First-principles data

Q: What does HSE06 on r²SCAN geometries give for a Ga atom (bonded to 5 O; 3.52 Å from the defect) at interstitial H (charge +1; as a hydroxyl; nearest metals Ga at 2.4 Å, Ga at 2.5 Å, In at 2.7 Å, Ga at 2.8 Å and Ga at 3.0 Å) in a-In-Ga-O (cation ratio In:Ga = 1:5) (remark: such values missed their lab check; a learned potential made the glass)?
A: The gallium-71 quadrupolar coupling C_Q is 20.0 MHz.

Q: What does r²SCAN with semicore states give for a Ga atom (bonded to 5 O at 1.84 to 2.13 Å) in InGaZnO4 in a low-density amorphous state at 5.24 g/cm³ (undefected host, quenched structure no. 2) (remark: such values missed their lab check; a learned potential made the glass)?
A: The gallium-71 quadrupolar coupling C_Q is -21.3 MHz.

Task: estimate the r²SCAN result for a Ga atom (bonded to 5 O; 2.33 Å from the defect) at an O vacancy (charge +2; the missing O was bonded to 2 Ga and 1 Zn; nearest metals Zn at 2.0 Å, Ga at 2.2 Å, Ga at 2.3 Å, Ga at 2.5 Å and Ga at 3.3 Å) in amorphous In-Ga-Zn oxide (In:Ga:Zn = 2:1:1) (remark: such values missed their lab check; a learned potential made the glass).
Answer: gallium-71 quadrupolar coupling C_Q -15.3 MHz and asymmetry parameter η of the electric field gradient tensor 0.46

Task: estimate the HSE06 on r²SCAN geometries result for a Ga atom (bonded to 4 O at 1.84 to 1.93 Å) in amorphous InGaZnO_x (In/Ga/Zn molar ratio 1/3/6) (undefected host, quenched structure no. 3) (remark: such values missed their lab check; a learned potential made the glass).
Answer: gallium-71 quadrupolar coupling C_Q 18.9 MHz

Task: estimate the r²SCAN result for a Ga atom (bonded to 4 O; 3.17 Å from the defect) at an O vacancy holding two H (charge 0; as two H on metals; the missing O was bonded to 2 In, 1 Ga and 1 Zn; nearest metals In at 2.1 Å, In at 2.1 Å, Ga at 2.3 Å, Zn at 2.8 Å and Ga at 3.3 Å) in amorphous InGaZnO_x (In/Ga/Zn molar ratio 3/1/2) (remark: such values missed their lab check; a learned potential made the glass; includes a lasting rearrangement of the glass).
Answer: gallium-71 quadrupolar coupling C_Q -14.8 MHz and asymmetry parameter η of the electric field gradient tensor 0.83

Q: What does LAK on r²SCAN geometries give for a Ga atom (bonded to 5 O; 2.65 Å from the defect) at interstitial H (charge +1; as a hydroxyl; nearest metals Ga at 2.4 Å, Ga at 2.5 Å, Ga at 2.6 Å, Ga at 2.6 Å and Ga at 2.7 Å) in am-Ga2O3 (remark: such values missed their lab check; a learned potential made the glass)?
A: The gallium-71 quadrupolar coupling C_Q is -15.8 MHz.

Task: estimate the LAK on r²SCAN geometries result for a Ga atom (bonded to 4 O at 1.82 to 1.89 Å) in amorphous InGaZnO_x (In/Ga/Zn molar ratio 5/1/3) (undefected host, quenched structure no. 3) (remark: such values missed their lab check; a learned potential made the glass).
Answer: gallium-71 quadrupolar coupling C_Q 14.0 MHz

Task: estimate the HSE06 on r²SCAN geometries result for a Ga atom (bonded to 5 O; 3.72 Å from the defect) at an O vacancy (charge 0; the missing O was bonded to 3 In; nearest metals In at 1.6 Å, In at 2.0 Å, In at 2.2 Å, Ga at 3.0 Å and Zn at 3.2 Å) in amorphous InGaZnO_x (In/Ga/Zn molar ratio 4/2/3) (remark: such values missed their lab check; a learned potential made the glass).
Answer: gallium-71 quadrupolar coupling C_Q 18.1 MHz